Calculated properties

compound, symmetry, case, measured, theory, remark, result
Sb2AlAs3, "P3m1, trigonal", on the lattice of In2AlAs3, -, PBE+D3(BJ), -, mean density of states in a window of roughly ±0.2 eV centred on EF 0.413 states/eV per atom
AlVTe4, -, "2D slab, +1.6% biaxial strain in its plane", -, PBE, -, mean density of states in a window of roughly ±0.2 eV centred on EF 0.587 states/eV per atom; DOS spin polarization near EF 41.31 %; highest spin magnetic moment among all atomic sites 1.133 μB
In3Sb, "Pmm2, orthorhombic", -, -, r2SCAN, -, mean density of states in a window of roughly ±0.2 eV centred on EF 0.365 states/eV per atom; average vF 8.049 10⁵ m/s
face-centered cubic Zr, -, -, -, PBEsol, -, mean density of states in a window of roughly ±0.2 eV centred on EF 1.431 states/eV per atom; average vF 5.072 10⁵ m/s
ZrSnSe4, -, 2D slab, -, PBE, -, mean density of states in a window of roughly ±0.2 eV centred on EF 0.204 states/eV per atom
ordered Hf0.5Ti0.5Se2, "Cmmm, orthorhombic", +3% uniaxial strain along [100], -, r2SCAN, -, mean density of states in a window of roughly ±0.2 eV centred on EF 0.068 states/eV per atom; strain-induced change in total energy 9.099 meV per atom; tension-positive uniaxial stress 3.966 GPa
PtSiCSn, "P3m1, trigonal", at 9 GPa, -, r²SCAN+SOC, -, mean density of states in a window of roughly ±0.2 eV centred on EF 0.263 states/eV per atom
BaCoOSe, Cmcm, +2.4% biaxial strain in the (001) plane, -, PBE, -, mean density of states in a window of roughly ±0.2 eV centred on EF 0.506 states/eV per atom; DOS spin polarization near EF -84.60 %; highest spin magnetic moment among all atomic sites 2.175 μB
SrPd2As2, "I4/mmm, tetragonal", +3% biaxial strain in the (001) plane, -, PBEsol, "doubtful: the k-mesh, or the interpolation on it, may be too coarse", mean density of states in a window of roughly ±0.2 eV centred on EF 0.395 states/eV per atom
Sn2GeC, "P-4m2, tetragonal", -1% biaxial strain in the (001) plane, -, PBE, doubtful, mean density of states in a window of roughly ±0.2 eV centred on EF 0.225 states/eV per atom
Sr2RuNbO6, "P4/mmm, tetragonal", -, -, r2SCAN, -, mean density of states in a window of roughly ±0.2 eV centred on EF 0.142 states/eV per atom; DOS spin polarization near EF -89.06 %; highest spin magnetic moment among all atomic sites 0.785 μB
AlB3N2P2, "P3m1, trigonal", at 1 GPa, -, LDA, -, mean density of states in a window of roughly ±0.2 eV centred on EF 0.156 states/eV per atom
Ta2NbMoP4, "P3m1, trigonal", -, -, LDA (VWN), -, mean density of states in a window of roughly ±0.2 eV centred on EF 0.315 states/eV per atom
Ni, -, -, "shear modulus 77 GPa (approximate), Young's modulus 210 GPa (approximate), C11 247 GPa (fcc)", PBEsol, -, mean density of states in a window of roughly ±0.2 eV centred on EF 1.662 states/eV per atom; average vF 2.837 10⁵ m/s; DOS spin polarization near EF -79.25 %; G_Hill 106.2 GPa; Hill-averaged Young's modulus 275.9 GPa; elastic modulus C11 316.6 GPa
InGaNAs, "P3m1, trigonal", +2.4% biaxial strain in the (0001) plane, -, SCAN, -, mean density of states in a window of roughly ±0.2 eV centred on EF 0.250 states/eV per atom; average vF 3.812 10⁵ m/s
CrNbN2, "P4/mmm, tetragonal", +1.6% uniaxial strain along [001], -, PBE, -, mean density of states in a window of roughly ±0.2 eV centred on EF 0.459 states/eV per atom; average vF 5.953 10⁵ m/s; DOS spin polarization near EF 0.77 %; highest spin magnetic moment among all atomic sites 2.326 μB
cubic perovskite BaMoO3, -, -, -, r2SCAN, -, mean density of states in a window of roughly ±0.2 eV centred on EF 0.381 states/eV per atom
CaF2-type NiSi2, -, at 12 GPa, -, r2SCAN, -, mean density of states in a window of roughly ±0.2 eV centred on EF 0.265 states/eV per atom; average vF 6.983 10⁵ m/s
AgIn3, "I4/mmm, tetragonal", -, -, PBEsol, -, mean density of states in a window of roughly ±0.2 eV centred on EF 0.410 states/eV per atom; average vF 12.77 10⁵ m/s
A15 V3Ga, Pm-3n, -, -, PBEsol, -, mean density of states in a window of roughly ±0.2 eV centred on EF 1.825 states/eV per atom
WC-type MoN, -, -, -, PBE, -, mean density of states in a window of roughly ±0.2 eV centred on EF 0.562 states/eV per atom; average vF 6.115 10⁵ m/s
PtSi, "Pm-3m, cubic", at 1.5 GPa, -, PBEsol, -, mean density of states in a window of roughly ±0.2 eV centred on EF 0.320 states/eV per atom; average vF 9.967 10⁵ m/s
NbOSe, "Cmmm, orthorhombic", -, -, LDA, -, mean density of states in a window of roughly ±0.2 eV centred on EF 0.539 states/eV per atom
ZrNbCN, "R3m, rhombohedral", -, -, PBEsol, -, mean density of states in a window of roughly ±0.2 eV centred on EF 0.328 states/eV per atom; average vF 6.774 10⁵ m/s
C15 CaAl2, Fd-3m, -, -, revTPSS, -, mean density of states in a window of roughly ±0.2 eV centred on EF 0.465 states/eV per atom
MgCu2O3, "P3m1, trigonal", at 16 GPa, -, PBE, -, mean density of states in a window of roughly ±0.2 eV centred on EF 0.805 states/eV per atom
TaW6Mo, "R-3m, rhombohedral", +2.25% shear strain between [0001] and [1-100], -, optB88-vdW, -, mean density of states in a window of roughly ±0.2 eV centred on EF 0.406 states/eV per atom
ZrRuC, "P-62m, hexagonal", -, -, BLYP, -, mean density of states in a window of roughly ±0.2 eV centred on EF 0.491 states/eV per atom
β-Sn, I41/amd, -, -, PBEsol+D3(BJ), -, mean density of states in a window of roughly ±0.2 eV centred on EF 0.467 states/eV per atom; average vF 12.94 10⁵ m/s
ZrVC2, "R-3m, rhombohedral", "-3.6% uniaxial strain along [11-20], other dimensions held", -, LDA (VWN), -, mean density of states in a window of roughly ±0.2 eV centred on EF 0.431 states/eV per atom; average vF 4.062 10⁵ m/s
NaPbSi, "P6_3/mmc, hexagonal", on the lattice of InPbSi, -, r2SCAN, doubtful, mean density of states in a window of roughly ±0.2 eV centred on EF 0.436 states/eV per atom
PtPd2Ni3Si3, "Pm, monoclinic", +2% biaxial strain in the (001) plane, -, optB88-vdW, -, mean density of states in a window of roughly ±0.2 eV centred on EF 0.256 states/eV per atom; strain-induced change in total energy 5.077 meV per atom; mean biaxial stress (tension positive) 2.732 GPa